Computed values

Sc6CuAs2 (space group P-62m) by r²SCAN -> site moments (Cu) 0.10 μB, site moments (As) -0.04 μB
Ra4US6 (space group R-3c) by r²SCAN+rVV10 -> site moments (U) 1.92 μB
Cs2RbNpF8 (space group I-4m2) by r²SCAN -> site moments (Np) 1.80 μB
SrCa5Mg2 (space group Immm) by r²SCAN -> site moments (Sr) 0.09 μB, site moments (Mg) 0.04 μB
phosphophyllite (Zn2Fe(PO4)2·4H2O) by r²SCAN+U -> site moments (Fe) 3.53 μB
CsK2CrCl8 (space group P2/m) by r²SCAN+U+rVV10 -> site moments (Cr) 2.52 μB
Tl2HgUBr6 (space group P1) by r²SCAN+U -> site moments (U) 1.97 μB
Cs2AgMnSe4 (space group Fddd) by r²SCAN+rVV10 -> site moments (Ag) -0.06 μB, site moments (Mn) 2.52 μB, site moments (Se) -0.10 μB